* rock-salt MgO with 4 Sr for Mg in 16 formula units, one quasi-random cell, stress-free, space group P1, pseudocubic axes a ≤ b ≤ c: r²SCAN+rVV10 (remark: not checked against measurements; includes local shifts around the defects) mean Mg polar displacement ⟨ua⟩ 0.018 angstrom, mean Mg polar displacement ⟨ub⟩ 0.032 angstrom, average c-axis polar displacement of magnesium atoms 0.051 angstrom
* the reaction Mo(NH2)Cl5* → Mo(HCl)(NH)Cl4* on Mo/N-terminated β-Mo2N(001): RPBE//rev-vdW-DF2 (remark: this method puts whole depositions too far uphill) reaction energy with each species adsorbed separately 0.72 eV
* amorphous HfO2 with 6.7 OH/nm² after adsorption of 6.7 HF/nm², reaction HF(g) → HF(surface, split or whole), 1.20 nm² surface cell: HSE06//r²SCAN+rVV10 (remark: not checked against measurements; a rebuilt layer, which a real surface needn't reach; one patch of a glass that a learned potential made) avg. reaction energy, zero to current coverage -1.17 eV, mean energy change of the reaction on going from 5.0 nm⁻² to this coverage -1.12 eV
* zinc-blende SiGe (F-43m), nitrogen on the silicon site, ordered alloy, total magnetic moment 0 μB for q = +1 and 1 μB for q = 0: HISS (remark: such values missed their lab check) Eem for electron capture at q = +1 (vertical, if radiative) 0.52 eV, vertical optical ionization energy, electron to the conduction band, initial charge state 0 0.60 eV, Eem for hole capture at q = 0 (vertical, if radiative) 0.75 eV, vertical photoionization energy for hole emission from charge state +1 0.84 eV